YZr$_4$Rh$_5$ in P4/mmm, no. 123
functional: r²SCAN
volume: 18.2 Å³/atom

VFeB4 in P6/mmm
functional: r²SCAN
reflectance (450 nm): 51 %
reflectance (550 nm): 59 %
reflectance (633 nm): 63 %
reflectance (650 nm): 63 %

Pb2ZrF8 in Pnma
functional: r²SCAN
electron mass (along b): 2.2 m_e
electron mass (along a): 5.7 m_e
electron mass (along c): 7.5 m_e

Ce$_7$Pt$_3$ in P6$_3$mc, no. 186
functional: r²SCAN
states at Fermi level with spin-orbit coupling: 1.64 per eV per atom